{"formula": "hydroxylated monoclinic HfO2(001) surface (7.6 bridging OH/nm²)", "case": "surface Hf atom (bonded to 6 O, and to O of the adsorbate; 1.1 Å below the adsorbate-free surface's top heavy atom) beside intact adsorbed RuO4, coverage 0.95 per nm²", "xc": "r2SCAN on r2SCAN+rVV10 geometries", "net Bader charge of the hafnium atom in the ground state [e]": 2.64, "q_Bader(Hf) with the core hole (hole charge included) [e]": 2.79}